Simulation summary

We ran r²SCAN+rVV10 on the reaction P-O + HF → P-F + H-O of one molecule with one P-O bond in phosphosilicate glass (P/Si molar ratio 0.125, simulated as Si₃₂P₄O₇₄) (transition state for one 1.58 Å P–O bond chosen for a low TS energy, attacked P bonded to 4 O, leaving O bonded to 2 P with a bond angle of 132°) (remark: the glass is a bond-switching model; other bonds change too; the highest of 3 saddles; the H passes by way of another atom; a higher saddle may lie on the way) and found that its net atomic charge on the attacked P (Bader) is 3.80 e, its leaving O Bader charge is -1.49 e, its Bader charge of the molecule-derived F is -0.81 e and its q_Bader(transferred H) is 0.71 e.